r²SCAN predicts that the 15 O atoms (those within 4 Å of the defect) at an O vacancy holding two H (charge 0; as two H on metals; the missing O was bonded to 1 In, 2 Ga and 1 Zn; nearest metals Ga at 1.8 Å, Ga at 2.1 Å, In at 2.1 Å, Zn at 2.6 Å and Zn at 3.6 Å) in a-InGaZnO (In:Ga:Zn = 1:2:1) (remark: not checked against measurements; a learned potential made the glass) has a mean initial-state ΔEB(O 1s) relative to the same atoms with no defect of 0.02 eV.
r²SCAN predicts that the 9 O atoms (those within 4 Å of the defect) at interstitial H (charge -1; as H on metal; nearest metals Zn at 1.6 Å, Zn at 1.7 Å, In at 3.3 Å, Zn at 3.4 Å and Zn at 3.4 Å) in low-density a-InGaZnO4 model with ρ = 5.24 g·cm⁻³ (remark: not checked against measurements; a learned potential made the glass; usually not the lowest form at this charge; without the cell's charged background, about 0.2 eV higher per unit of positive charge) has a mean initial-state ΔEB(O 1s) relative to the same atoms with no defect of -0.11 eV.
r²SCAN gives the 10 non-hydroxyl O atoms (those within 4 Å of the defect) at interstitial H (charge +1; as a hydroxyl; nearest metals Zn at 2.5 Å, Zn at 2.6 Å, In at 2.7 Å, In at 2.8 Å and Ga at 2.9 Å) in a-InGaZnO (In:Ga:Zn = 1:1:2) (remark: not checked against measurements; a learned potential made the glass; includes a lasting rearrangement of the glass; without the cell's charged background, about 0.2 eV higher per unit of positive charge) a mean initial-state ΔEB(O 1s) relative to the same atoms with no defect of 0.06 eV.
r²SCAN predicts that the 20 non-hydroxyl O atoms (those within 4 Å of the defect) at an O vacancy holding two H (charge +2; as one H on metal and a hydroxyl; the missing O was bonded to 2 Ga and 2 Zn; nearest metals Ga at 1.8 Å, Zn at 2.2 Å, Ga at 2.3 Å, Zn at 2.5 Å and Ga at 3.2 Å) in a-Ga-Zn-O (cation ratio Ga:Zn = 5:1) (remark: not checked against measurements; a learned potential made the glass; without the cell's charged background, about 0.2 eV higher per unit of positive charge) has a mean initial-state ΔEB(O 1s) relative to the same atoms with no defect of 0.29 eV.
PBEsol on HSE06 geometries predicts that the model's 5 O atoms bonded to one Al, one Hf and one Si in the amorphous HfO2 in a stack of Al-doped HfO2/SiO2 bilayer on the Si(001) substrate (remark: atoms' shifts narrowly missed their lab check; one small model of the interface; includes this model's interface dipole) has a mean initial-state O 1s chemical shift referenced to the average binding energy in the interior of the amorphous SiO2 on the upper channel surface of 0.77 eV, a minimum initial-state O 1s BE shift vs. the mean BE inside a-SiO2 on the channel's top face of 0.35 eV and an upper end of the range of initial-state oxygen 1s XPS shifts from the mean peak position inside the amorphous SiO2 covering the channel's top face of 0.99 eV.
r²SCAN predicts that the 12 O atoms (those within 4 Å of the defect) at interstitial H (charge -1; as H on metal; nearest metals In at 1.9 Å, In at 2.0 Å, Ga at 3.0 Å, In at 3.1 Å and In at 3.4 Å) in a-In-Ga-O (cation ratio In:Ga = 3:1) (remark: not checked against measurements; a learned potential made the glass; usually not the lowest form at this charge; includes a lasting rearrangement of the glass; without the cell's charged background, about 0.2 eV higher per unit of positive charge) has a mean initial-state ΔEB(O 1s) relative to the same atoms with no defect of 0.07 eV.
r²SCAN predicts that the 13 non-hydroxyl O atoms (those within 4 Å of the defect) at interstitial H (charge +1; as a hydroxyl; nearest metals Zn at 2.3 Å, In at 2.5 Å, Zn at 2.6 Å, In at 2.6 Å and In at 2.8 Å) in a-InGaZnO (In:Ga:Zn = 2:2:1) (remark: not checked against measurements; a learned potential made the glass; without the cell's charged background, about 0.2 eV higher per unit of positive charge) has a mean initial-state ΔEB(O 1s) relative to the same atoms with no defect of 0.10 eV.
r²SCAN predicts that the 14 O atoms (those within 4 Å of the defect) at an O vacancy holding one H (charge +1; as H on metal; the missing O was bonded to 2 In and 1 Ga; nearest metals Ga at 1.9 Å, In at 2.2 Å, In at 2.4 Å, Ga at 3.0 Å and Ga at 3.4 Å) in a-In-Ga-O (cation ratio In:Ga = 1:2) (remark: not checked against measurements; a learned potential made the glass; without the cell's charged background, about 0.2 eV higher per unit of positive charge) has a mean initial-state ΔEB(O 1s) relative to the same atoms with no defect of 0.15 eV.
r²SCAN predicts that the 10 non-hydroxyl O atoms (those within 4 Å of the defect) at interstitial H (charge +1; as a hydroxyl; nearest metals Zn at 2.4 Å, Zn at 2.5 Å, In at 2.6 Å, Zn at 2.7 Å and Zn at 3.0 Å) in amorphous In-Ga-Zn oxide (In:Ga:Zn = 1:3:2) (remark: not checked against measurements; a learned potential made the glass; without the cell's charged background, about 0.2 eV higher per unit of positive charge) has a mean initial-state ΔEB(O 1s) relative to the same atoms with no defect of 0.06 eV.
r²SCAN predicts that the 13 O atoms (those within 4 Å of the defect) at an O vacancy (charge 0; the missing O was bonded to 2 In and 2 Zn; nearest metals Zn at 1.5 Å, In at 1.9 Å, In at 2.4 Å, Zn at 2.6 Å and Zn at 3.0 Å) in a-In-Zn-O (cation ratio In:Zn = 1:3) (remark: not checked against measurements; a learned potential made the glass; it may ionize in a larger cell; includes a lasting rearrangement of the glass) has a mean initial-state ΔEB(O 1s) relative to the same atoms with no defect of 0.00 eV.
r²SCAN predicts that the 12 O atoms (those within 4 Å of the defect) at an O vacancy holding one H (charge +1; as H on metal; the missing O was bonded to 1 In, 1 Ga and 1 Zn; nearest metals Ga at 1.6 Å, Zn at 2.0 Å, In at 2.4 Å, Zn at 3.5 Å and Zn at 3.7 Å) in a-InGaZnO (In:Ga:Zn = 2:1:2) (remark: not checked against measurements; a learned potential made the glass; without the cell's charged background, about 0.2 eV higher per unit of positive charge) has a mean initial-state ΔEB(O 1s) relative to the same atoms with no defect of 0.23 eV.
r²SCAN gives the 11 non-hydroxyl O atoms (those within 4 Å of the defect) at interstitial H (charge -1; as a hydroxyl; nearest metals Zn at 2.2 Å, In at 2.6 Å, Zn at 2.9 Å, In at 3.1 Å and In at 3.1 Å) in a-In-Zn-O (cation ratio In:Zn = 2:1) (remark: not checked against measurements; a learned potential made the glass; the structure isn't a minimum in HSE06; it may ionize in a larger cell; metals trap two of the electrons, and in HSE06 such forms are almost never as stable as charge +1; includes a lasting rearrangement of the glass; without the cell's charged background, about 0.2 eV higher per unit of positive charge) a mean initial-state ΔEB(O 1s) relative to the same atoms with no defect of 0.01 eV.